DFT results

F3H6O3V [R3m]
functional: r2SCAN meta-GGA
absorption edge at α = 10 μm⁻¹: 5.629 eV
reflectance R at λ = 589 nm: 4.253 %
real part of the complex refractive index at 589 nm: 1.520
k (589 nm): 0.000
real part of the complex refractive index at 193 nm: 1.561
k (193 nm): 0.128

CGe3PbSi3 [P3m1]
functional: GGA-PBEsol
D(E) averaged from about 0.2 eV below to about 0.2 eV above EF: 0.126 states/eV per atom

hafnium zirconium oxide Hf5ZrO2 [C2]
functional: r2SCAN meta-GGA
D(E) averaged from about 0.2 eV below to about 0.2 eV above EF: 0.288 states/eV per atom

As4La5P [Immm]
functional: PET-MAD-S 1.6 (machine-learned potential)
ΔHf: -1.83 eV/atom

calcium cadmium oxide Ca2CdO3 [Immm]
functional: TM
volume: 13.6 Å³ per atom

Pt2NiSi3 [R3m], -1% biaxial strain in the (11-20) plane
functional: HISS
volume: 14.9 Å³ per atom

platinum lead germanide Pt5PbGe [P4/mmm]
functional: DFT-LDA
ΔHf: -0.23 eV/atom

intermetallic Co2PtNi3 [P3m1], biaxial ε∥ = -1.2%, (0001) plane
functional: GGA-PBEsol
remark: doubtful
MAE per atom (> 0 for easy axis): 0.237 meV per atom
MCA energy density (+ easy axis, − easy plane): 3.376 MJ/m³